Task: estimate the HSE result for SnPuRbBr$_{6}$ [P1, #1].
Answer: calculated E$_{g}$ (direct) 3.25 eV

Task: estimate the r²SCAN result for ThFr$_{3}$F$_{7}$ [Cm, #8].
Answer: calculated E$_{g}$ (direct) 6.14 eV, calculated E$_{g}$ (with SOC) 5.86 eV and calculated lowest direct energy gap with spin–orbit effects 5.92 eV

Task: estimate the HSE result for ZnEuLaRaO$_{5}$ [Fmmm, #69].
Answer: calculated E$_{g}$ (direct) 2.33 eV

Task: estimate the r²SCAN+rVV10 result for Y$_{7}$C$_{2}$NI$_{12}$ [P$\bar{1}$, #2].
Answer: calculated E$_{g}$ (direct) 1.24 eV and calculated E$_{g}$ (with SOC) 1.22 eV

Q: What does HSE give for GaCa$_{3}$N$_{3}$ [P6$_{3}$/m, #176]?
A: The calculated E$_{g}$ (direct) is 2.14 eV and the calculated E$_{g}$ (with SOC) is 1.86 eV.

Q: What does HSE give for Pd$_{2}$N$_{2}$F$_{3}$ [C2/m, #12]?
A: The calculated E$_{g}$ (direct) is 0.86 eV.

Q: What does HSE give for Na3Ce2PrS6 [C2/m] (remark: 4f levels left out)?
A: The calculated E$_{g}$ (direct) is 2.87 eV.

Q: What does HSE give for NaBeInF4 [P21/m]?
A: The calculated E$_{g}$ (direct) is 4.25 eV and the calculated E$_{g}$ (with SOC) is 3.86 eV.

Q: What does HSE give for VKCsS$_{3}$ [C2/m, #12]?
A: The calculated E$_{g}$ (direct) is 2.14 eV and the calculated E$_{g}$ (with SOC) is 1.98 eV.

Q: What does r²SCAN give for InTaP2O12S [Cc]?
A: The calculated E$_{g}$ (direct) is 3.92 eV and the calculated E$_{g}$ (with SOC) is 3.86 eV.

Task: estimate the HSE result for KAuCl2 [R-3m, No. 166].
Answer: calculated E$_{g}$ (direct) 4.77 eV, calculated E$_{g}$ (with SOC) 3.98 eV and calculated lowest direct energy gap with spin–orbit effects 4.54 eV

Task: estimate the HSE result for Au$_{3}$Rb$_{3}$As$_{2}$ [R$\bar{3}$m, #166].
Answer: calculated E$_{g}$ (direct) 1.89 eV, calculated E$_{g}$ (with SOC) 1.61 eV and calculated lowest direct energy gap with spin–orbit effects 1.64 eV

Q: What does r²SCAN give for HfLiCsF$_{6}$ [P$\bar{3}$1c, #163]?
A: The calculated E$_{g}$ (direct) is 7.92 eV and the calculated E$_{g}$ (with SOC) is 7.89 eV.

Task: estimate the HSE result for LiBSe3 [P-1].
Answer: calculated E$_{g}$ (direct) 2.39 eV and calculated E$_{g}$ (with SOC) 2.30 eV

Task: estimate the HSE result for In$_{3}$NbCs$_{7}$As$_{5}$ [P$\bar{1}$, #2].
Answer: calculated E$_{g}$ (direct) 1.70 eV and calculated E$_{g}$ (with SOC) 1.65 eV

Task: estimate the HSE result for Rb2MgFeH6 [P-3m1].
Answer: calculated E$_{g}$ (direct) 3.70 eV and calculated E$_{g}$ (with SOC) 3.67 eV